{"compound": "Zn4S2SeTe", "space_group": "P3m1", "system": "neutral S vacancy (site 1 of 2), 32-atom cell", "method": "M06-2X", "calculated energy gap between occupied and unoccupied states [eV]": 3.042}
{"compound": "Sc₄PS₄", "space_group": "#87", "method": "GGA-PBEsol", "elastic stiffness c33 [GPa]": 207.2, "elastic stiffness c44 [GPa]": 42.40, "νH": 0.225, "vL (polycrystal) [km s⁻¹]": 6.866, "transverse sound velocity vt of the polycrystalline aggregate [km s⁻¹]": 4.091, "Debye temperature derived from elastic moduli [K]": 504.8}
{"compound": "TiCoGe (10-10)", "space_group": "#186", "system": "slab thickness = 13.7 Å", "method": "vdW-DF3-opt1", "work function φ [eV]": 4.9}
{"compound": "Pb₂TiSnO₆", "space_group": "#123", "method": "HSE", "enthalpy of formation [eV/atom]": -1.9}
{"compound": "GeSiN₂O", "space_group": "#7", "system": "Se_{O} (next to 1 Ge and 1 Si), 1 of 8 replaced", "method": "GGA-PBEsol", "remark": "doubtful: the cell isn't fully relaxed", "energy of substitution [eV]": 4.7}
{"compound": "BaNiGe", "system": "(001)-oriented film, ~8 Å thick, indexed on the ordered crystal's axes, outermost Ge replaced by Ga", "method": "GGA-PBEsol", "work function φ [eV]": 4.0}
{"compound": "ordered Cd₀.₂₅Zn₀.₇₅S₀.₇₅Te₀.₂₅", "space_group": "#160", "method": "GW (G₀W₀@r²SCAN)", "calculated largest gap near EF [eV]": 1.898, "calculated energy gap between occupied and unoccupied states [eV]": 1.898}
{"compound": "ordered In₀.₅GaAl₀.₅O₃ (001)", "space_group": "#15", "system": "slab thickness = 10.4 Å", "method": "MACE-MPA-0 (machine-learned potential)", "surface energy σ [J m⁻²]": 1.2}